HSE06 hybrid DFT gives Sn incorporated on the Al sublattice (Sn_Al) in NbIrCuAl [F4̄3m, cubic] (1 out of 8) a calculated maximum bandgap in the neighbourhood of the Fermi energy of 0.462 eV and a calculated ε(lowest unoccupied) − ε(highest occupied) of 0.000 eV.